Calculated properties

At the r2SCAN+rVV10 shifted to the HSE06 gap level, AuAgY2Se4 (P-6m2, #187) shows a calculated optical absorption onset relative to E_g of 0.94 eV, an optical absorption edge at 10 μm⁻¹ (direct transitions only) of 3.46 eV, a direct absorption coefficient at 589 nm of 0.00 per μm and a photovoltaic efficiency limit of a 0.5 μm film from direct optical transitions of 2.4 %. According to HSE06, Cr3Co2KS8 (C2/m, #12) has a calculated min. direct gap of 1.99 eV. According to r2SCAN, Zr2Rh3Cd (P-3m1) has a g(E_F) of 0.76 per eV per atom. At the r2SCAN+U level, MnCoAg2Cl6 (R3, #146) shows an energy above the convex hull of 33 meV per atom and a D_calc of 4.16 g/cm^3. At the r2SCAN level, HfLi8O6 (R-3, #148) shows an electron density-of-states effective mass of 7.4 m_0, a conduction-band effective DOS at 300 K of 5.1e+20 cm^-3, an energy of the next conduction band above the lowest one of 0.14 eV, a m_h of 2.7 m_0, an effective hole mass for density of states calculations of 3.7 m_0 and an effective density of states in the valence band at 300 K of 1.8e+20 cm^-3. At the r2SCAN level, Co2Ti2Sc (P4/mbm, #127) shows an electron occupation of the 3d subshell per scandium atom of 1.9, an E_F-referenced center of mass of the occupied Sc 3d partial DOS of -1.76 eV, an electron occupation of the 3d subshell per titanium atom of 3.0, an E_F-referenced center of mass of the occupied Ti 3d partial DOS of -1.79 eV, an electron occupation of the 3d subshell per cobalt atom of 7.9 and an E_F-referenced center of mass of the occupied Co 3d partial DOS of -2.05 eV. According to r2SCAN+U, V2F7 (C2/c, #15) has a C11 of 118 GPa, a C12 of 21.7 GPa, a C13 of 39.5 GPa, a C22 of 11.9 GPa, a C23 of 17.0 GPa and a C33 of 121 GPa. According to HSE06, AgFr2Cl5 (I4mm, #107) has a calculated min. direct gap of 1.27 eV, a calculated E_gap with SO coupling of 1.01 eV and a calculated smallest direct gap including spin–orbit coupling (SOC) of 1.24 eV.